Computed values

crystal  space group  theory  remark  result  observed
ZrHf14MnO32  P1, triclinic  DFT-r2SCAN  the magnetic order is undecided  largest site-resolved magnetic moment 2.54 μB; magnetic polarization J 0.06 T; energy advantage of parallel spin alignment over the best alternative arrangement 0.0 meV per magnetic atom  -
FeBa3SbO7  I4mm, tetragonal  r2SCAN+U  -  largest site-resolved magnetic moment 3.84 μB; magnetic polarization J 0.00 T; energy advantage of parallel spin alignment over the best alternative arrangement -170 meV per magnetic atom  -
rock-salt MnN  -  DFT-r2SCAN  -  largest site-resolved magnetic moment 3.30 μB; magnetic polarization J 0.00 T; magnitude of the spin polarisation P at the Fermi energy 0.00 %; energy advantage of parallel spin alignment over the best alternative arrangement -121 meV per magnetic atom  MnN (θ, tetragonally distorted rocksalt, I4/mmm): ordered moment 3.3 μB (for Mn, 298 K, neutron powder diffraction)
Pd8Fe3  C2/m, monoclinic  DFT-r2SCAN  -  largest site-resolved magnetic moment 3.52 μB; magnetic polarization J 0.90 T; magnitude of the spin polarisation P at the Fermi energy 50 %; energy advantage of parallel spin alignment over the best alternative arrangement 40 meV per magnetic atom  -
Ba2FeNbO6  Fm-3m  DFT-r2SCAN  -  largest site-resolved magnetic moment 3.95 μB; magnetic polarization J 0.00 T; energy advantage of parallel spin alignment over the best alternative arrangement -32 meV per magnetic atom  -
Ir5FeCa2B2  P4/mbm, tetragonal  DFT-r2SCAN  -  largest site-resolved magnetic moment 3.38 μB; magnetic polarization J 0.32 T; magnitude of the spin polarisation P at the Fermi energy 16 %; energy advantage of parallel spin alignment over the best alternative arrangement 10 meV per magnetic atom  -
InTi3O  Pm-3m, cubic  DFT-r2SCAN  the magnetic order is undecided  largest site-resolved magnetic moment 0.62 μB; magnetic polarization J 0.49 T; magnitude of the spin polarisation P at the Fermi energy 15 %; energy advantage of parallel spin alignment over the best alternative arrangement 4 meV per magnetic atom  -
Sc12Co6Al  Im-3  DFT-r2SCAN  -  largest site-resolved magnetic moment 0.83 μB; magnetic polarization J 0.03 T; magnitude of the spin polarisation P at the Fermi energy 32 %; energy advantage of parallel spin alignment over the best alternative arrangement 14 meV per magnetic atom  -
GdNiIn5  P4/mmm  DFT-r2SCAN  -  largest site-resolved magnetic moment 7.16 μB; magnetic polarization J 0.00 T; magnitude of the spin polarisation P at the Fermi energy 0.00 %; energy advantage of parallel spin alignment over the best alternative arrangement -18 meV per magnetic atom  -
ZrAg2F7  C2/c, monoclinic  r2SCAN+rVV10  the magnetic order is undecided  largest site-resolved magnetic moment 0.32 μB; magnetic polarization J 0.10 T; energy advantage of parallel spin alignment over the best alternative arrangement 0.0 meV per magnetic atom  -
Y3Zr2N4  P-3m1  DFT-r2SCAN  -  largest site-resolved magnetic moment 0.12 μB; magnetic polarization J 0.00 T; magnitude of the spin polarisation P at the Fermi energy 0.00 %  -
SnRu3Co  Cm, monoclinic  DFT-r2SCAN  the magnetic order is undecided  largest site-resolved magnetic moment 1.65 μB; magnetic polarization J 0.00 T; magnitude of the spin polarisation P at the Fermi energy 0.00 %; energy advantage of parallel spin alignment over the best alternative arrangement -1 meV per magnetic atom  -